HCHO* dissociation to CH2* and O* on the PhEt-covered Ru(0001) surface (1.3 PhEt/nm²), 1.59 nm² cell, PhEt: ethylbenzene by RPBE//rev-vdW-DF2 (remark: any barrier to entering the layer is left out) -> energy of the transition state relative to the gas-phase reactant 0.36 eV
Al2SbAs (#115), aluminum-site zinc, alloy with ordered site occupancies by hybrid DFT (HSE06) (remark: this charge state isn't settled) -> distance from the Zn atom to its nearest neighbour, As (charge +1) 2.44 Å, displacement of the Zn atom from the lattice site (charge +1) 0.20 Å